| crystal | system | theory | remark | ¹⁷O NMR quadrupolar coupling parameter C_Q [MHz] | η (EFG) |
|---|---|---|---|---|---|
| non-crystalline In–Ga–Zn oxide with [In]:[Ga]:[Zn] = 1:2:1 | O atom (bonded to 2 Ga and 1 Zn; to 1 In, 2 Ga and 1 Zn without the defect; 2.68 Å from the defect) at an O vacancy (charge +2; the missing O was bonded to 1 In and 2 Ga; nearest metals Ga at 2.1 Å, Ga at 2.3 Å, In at 3.2 Å, In at 3.4 Å and Ga at 3.5 Å) | r²SCAN | such values missed their lab check; a learned potential made the glass; the structure isn't a minimum in HSE06; includes a lasting rearrangement of the glass | 5.44 | 0.75 |